{"compound": "FePt2Ag", "space_group": "#123", "method": "WC", "electronic density of states near the Fermi level (within about 0.2 eV) [states/eV per atom]": 0.661, "⟨vF⟩ [10⁵ m/s]": 5.118, "spin polarization near EF [%]": -31.11, "highest spin moment of any atom [μB]": 2.930}